Simulation summary

With optB86b-vdW, we obtain for a parallel bilayer of Bi2Se3 midway between AbCaB CaBcA and AbCaB AbCaB stacking (stacking listed bottom to top, anions in uppercase) (remark: not checked against measurements; sensitive to the choice of valence shells) an energy relative to AbCaB CaBcA stacking of 47.22 meV per unit cell and a perpendicular distance between facing atomic planes of neighbouring layers of 2.936 Å.

Calculations on H at an interstitial site in amorphous In-W-Zn oxide (In:W:Zn = 3:1:2 at. ratio) (model 4 (155 atoms/cell), Fermi level at EC, reservoir ½H₂) with DD-PBE0 (remark: a learned potential made the glass; not checked against measurements; includes a lasting rearrangement of the glass) yield a formation energy of the charge -1 defect at its most stable site as an OH group with two electrons trapped alongside of -0.84 eV.

Calculations on an O atom (bonded to 1 In and 2 Ga at 1.83 to 2.14 Å) (the lower in coupling of 2 such) in amorphous indium gallium oxide with an atomic In:Ga ratio of 1:2 (non-defective cell, melt-quench realization 8) with r2SCAN with semicore states (remark: such values missed their lab check; a learned potential made the glass) yield a C_Q(¹⁷O) of 5.60 MHz.

With r2SCAN, we obtain for Ge diffusion along the Σ5 (310)[001] symmetric tilt grain boundary in bcc Mo (remark: this method missed its lab check) a ΔE_sub of Ge relative to the most stable Ge state there of 0.00 eV and an E(Ge interstitial or interstitialcy) − E(most stable Ge state there) of 1.06 eV.

With RPBE//rev-vdW-DF2, we obtain for CH₃CCHC(CH₃)O* → CH₃C(O)CHCCH₂* + H* on Al/Cu-terminated η2-CuAl(001) (axes b < c < a) (remark: not checked against measurements) a reaction energy relative to isolated adsorbed species, without coadsorbate interactions of 0.08 eV.

Calculations on an O atom (neighbours Zn at 1.89 Å (which has 4 O), Zn at 1.96 Å (4 O), In at 2.14 Å (5 O); 2.31 Å from the defect) at an O vacancy (charge +2; the missing O was bonded to 2 In and 2 Zn; nearest metals Zn at 2.3 Å, In at 2.3 Å, In at 2.3 Å, Zn at 2.8 Å and Zn at 3.2 Å) in amorphous In-Ga-Zn oxide (In:Ga:Zn = 1:1:2) (1 eV broadening, energy scale calibrated to ZnO's measured peak) with r2SCAN with a full core hole (remark: such values missed their lab check; a learned potential made the glass) yield an E_onset (O K-edge, σ = 0.25 Mb) of 531.17 eV, a center of gravity of the O K-edge absorption from 528 to 548 eV of 538.60 eV, an O K-edge XAS peak position (1st of 4 peaks) of 533.0 eV, an O K-edge XAS peak position (peak 2 of 4) of 535.3 eV, an energy of the 3rd of 4 peaks in the O K-edge XAS spectrum of 540.1 eV and an energy position of peak 4 of 4 in the O K-edge X-ray absorption near-edge structure of 544.2 eV.

Calculations on the band of the C-C stretch of CH3 bonded to C (mixed with the C-C stretch of CH bonded to two C and Ru; the higher in wavenumber of 2 such; one mode per cell) at the reacting site after the step O-H* + Ru(EtCp)(dmpd) → O-Ru(dmpd)* + EtCpH (dmpd = 2,4-dimethylpentadienyl) on SiO₂(101) (α-cristobalite, 4.9 single silanols/nm²) (1.6 nm² supercell) with PBEsol (remark: not checked against measurements; the product may have lower forms) yield an IR band intensity per simulation cell (electric field along the surface normal) of 1.0 km/mol.

With PBEsol on HSE06 geometries, we obtain for the Be_B–Si_B center in hexagonal boron nitride (at the measured lattice, charge -1, spin 1/2, about C1 symmetry, nucleus: B with 3 N at 1.40 to 1.47 Å, 2.54 Å from the atom with the most spin) (remark: this charge is never the stable one) an isotropic ¹¹B hyperfine coupling constant of -0.90 MHz, an axial part b of the boron-11 hyperfine tensor (where A∥ = a + 2b) of 1.34 MHz, a nuclear quadrupole coupling constant of ¹¹B of 3.48 MHz and a spin-up minus spin-down electron count in the atom's Voronoi cell of 0.015 electrons.